PBEsol ΔSCF on r2SCAN+rVV10 geometries gives a C atom (in C10H26HfN3; bonded to 2 H, N and C; one of 5 alike) of the adsorbed product of the step O-Hf(NEt2)3* → O-Hf(NHEt)(NEt2)2* + CH2=CH2 (earlier: Hf(NEt2)4 binds at O-H and loses NEt2 as HNEt2) on hydroxylated α-cristobalite SiO2(101) (single silanols, 4.9 OH/nm²) (surface coverage 0.61 nm⁻²) (remark: its lab check passed, but had no case like this; the product may have lower forms) a C 1s core-electron binding energy (CEBE) from the adsorbate-free substrate's vacuum level on a scale anchored to one measured line of 290.75 eV.

PBEsol ΔSCF on r2SCAN+rVV10 geometries predicts that a C atom (in C2H2F3O2; bonded to H, 2 O and C) of reacted CF3COOH (turned into C2H2F3O2 (with H from the slab, on Ru)) on H_fcc/Ru(0001) at θ_H = 1 (surface coverage 0.99 nm⁻²) (remark: its lab check passed, but had no case like this; other products may be lower) has a C 1s core-level binding energy relative to EF (calibrated against one experimental peak) of 287.92 eV.

HSE06 ΔSCF on r2SCAN+rVV10 geometries gives a C atom (bonded to H and 2 C, and to Hf of the surface) of intact adsorbed MgCp2 on hydroxylated monoclinic HfO2 (-111) facet with 2.3 terminal OH and 2.3 μ-OH groups per nm² (surface coverage 0.76 nm⁻²) (remark: its lab check passed, but had no case like this; partly dissociated, with a bond stretched by over 18%) a C 1s core-electron binding energy (CEBE) from the adsorbate-free substrate's vacuum level on a scale anchored to one measured line of 288.49 eV.